MoP [P-6m2], free-standing 3.02 nm thick (0001) film, 19 atomic layers, both faces Mo-terminated, with 5.5 H atoms/nm² adsorbed in an ordered layer on the top face, 300 K, current along [11-20] | DFT (r2SCAN) (remark: not checked against measurements) | Sharvin conductance per unit width: 19.8 G₀/nm | Sharvin conductance per unit area: 0.508 ×10¹⁵ S/m² | (G_bal/A)/(G_bal/A)_bulk: 0.847 | bulk-normalized conductivity (CRTA, same τ as bulk): 0.559 | ballistic conductance normalized to the clean-film value in the same crystallographic direction: 0.888